Computed values

SCAN run on CdSnZn2 (F-43m) finished: mean Fermi velocity = 10.51 10⁵ m/s
BLYP run on AgGaOS (P3m1), under 7.5 GPa (remark: doubtful) finished: mean Fermi velocity = 2.893 10⁵ m/s